one Nb atom on a free-standing pristine NbS2 monolayer with the trigonal prismatic 1H structure, transition-state structure for through-plane migration across the sheet; rev-vdW-DF2; distance from the sheet's mid-plane 0.46 Å; Bader charge of Nb 1.39 e; Hirshfeld moment of Nb 0.00 μB; net spin moment 0 μB; shortest Nb-S distance 2.33 Å; shortest Nb-Nb distance 2.68 Å
In-Zn-O in the amorphous phase (In:Zn at. ratio 1:5), O atom (bonded to 4 Zn; to 1 In and 3 Zn without the defect; 1.86 Å from the defect) at an O vacancy holding one H (charge +1; as H on metal; the missing O was bonded to 1 In and 4 Zn; nearest metals Zn at 1.8 Å, Zn at 2.2 Å, In at 2.2 Å, Zn at 2.6 Å and Zn at 2.7 Å); LAK on r2SCAN geometries (remark: such values missed their lab check; a learned potential made the glass); quadrupole coupling C_Q of ¹⁷O -2.70 MHz
gas-phase dissociative ionization e⁻ + VO(OMe)3 → V(OMe)3 + O⁺ + 2 e⁻; B2GP-PLYP-D3(BJ)//ωB97X-D3(BJ) (remark: not checked against measurements); thermochemical threshold energy at 0 K 20.62 eV
the gas-phase ion-pair formation e⁻ + PFCl → PCl⁺ + F⁻ + e⁻; CCSD(T)//ωB97X-D3(BJ) (remark: not checked against measurements); thermochemical threshold energy at 0 K 10.62 eV
Si2Cl6 adsorbed on bare Mo(110), coverage 0.89 per nm², reacted: split into 2 × SiCl (on Mo) and 4 × Cl (on Mo), 1 Si-Si and 4 Si-Cl bonds opened; vdW-DF2 (remark: the same calculation in r2SCAN+rVV10 missed its lab check; other products may be lower); reactive adsorption energy from the gas (negative if exothermic) -6.42 eV
β-Si3N4(0001) with 6.0 NH2 and 6.0 NH per nm², etch step (*N)2SiF2 + HCOOH(g) → (*N)SiF2(OCHO) + *NH (HCOOH breaking the Si-N back bond; once the site has reacted with 1 HF; the site also has a dative bond to *NH2), 1.50 nm² cell; HSE06-D3(BJ)//r2SCAN+rVV10 (remark: not checked against measurements); adsorption energy before reaction (negative if bound) -0.81 eV
α-cristobalite SiO2(101) with 4.9 NH2 per nm², reaction N-H* + HfCl4 → N-HfCl3* + HCl (first ligand exchange), 1.63 nm² cell; transition-state theory on HSE06-D3(BJ)//r2SCAN+rVV10 (remark: r2SCAN+rVV10 missed its lab check on barriers; the products lie above the transition state; the surface is metastable, as it has a lower form); log10 of the rate constant of crossing the barrier in s⁻¹ (from the adsorbed state, 100 °C) -1.9; log10 of the rate constant of crossing the barrier in s⁻¹ (from the adsorbed state, 200 °C) 1.0; log10 of the rate constant of crossing the barrier in s⁻¹ (from the adsorbed state, 300 °C) 3.0; log10 of the rate constant of crossing the barrier in s⁻¹ (from the adsorbed state, 400 °C) 4.4
Si-I, interstitial osmium atom, lowest-energy configuration for each charge state; DD-r2SCAN; transition level above valence band (0/-1) 1.06 eV; pressure coefficient of the transition level's height above the valence band (0/-1) -17 meV/GPa; pressure coefficient of the transition level's depth below the conduction band (0/-1) 0 meV/GPa [lab value: Si (Fd-3m): defect level below the conduction band = 0.22 eV (for Os, acceptor, interstitial (uncertain))]
a-InGaZnO4 (low density, 5.24 g/cc), O atom (bonded to 2 Ga and 1 Zn; 2.78 Å from the defect) at interstitial H (charge -1; as H on metal; nearest metals Zn at 1.7 Å, Zn at 1.8 Å, Ga at 3.3 Å, In at 3.5 Å and In at 3.6 Å); r²SCAN (remark: not checked against measurements; a learned potential made the glass; usually not the lowest form at this charge; includes a lasting rearrangement of the glass; without the cell's charged background, about 0.2 eV higher per unit of positive charge; with the core hole its sign may differ); initial-state O 1s binding-energy shift (relative to its element's mean in the defect-free film) -0.16 eV; initial-state O 1s binding-energy shift (relative to the same atom without the defect) -0.11 eV
MgCl2 (10-14), ligand transfer Cl* + Hhfac → hfac* + HCl, which hands hfac to a top Mg atom (originally bonded to 5 Cl), surface unit cell of 1.56 nm²; rev-vdW-DF2//r2SCAN+rVV10 (remark: r2SCAN+rVV10 missed its lab check on barriers; a higher saddle may lie on the way; a lower path may exist; the barrier may be largely the molecule's release from another site; the saddle may be that of another motion); activation barrier (from the adsorbed state) 0.71 eV; transition-state energy (relative to the separated reactants) 0.03 eV; reverse barrier (from the adsorbed products) 0.13 eV; overall barrier (largest rise from any state to a later one, desorption included) 0.76 eV
gaseous BF2(OH2), name: aquadifluoroboron; ωB97X-D3(BJ); Hirshfeld charge on the B atom 0.11 e; Hirshfeld charge on each F atom -0.19 e; Hirshfeld charge on the aqua ligand 0.27 e; Hirshfeld spin population on the B atom 0.74; Hirshfeld spin population on each F atom 0.08; Hirshfeld spin population on the aqua ligand 0.11
F-substituted Ru(0001) (one host atom replaced in the top layer), F moves off-site on relaxation; BEEF-vdW on rescaled rev-vdW-DF2 geometries (remark: the same calculation in rev-vdW-DF2 missed its lab check on pure metals); substitution energy (F taken from gaseous HF minus ½ H2, Ru returned to solid Ru) 0.69 eV; segregation energy (from the like site 4.2 Å deep, negative if this site is favored) -3.58 eV